rhombohedral CaCN₂ (space group R3̄m)
functional: r2SCAN+rVV10
density ρ: 2.32 g/cc
decomposition energy (negative if stable): -451 meV per atom
crystal binding energy relative to isolated atoms: 5.94 eV per atom
expt.: density = 2.29 g/cm³ (trigonal, 293 K)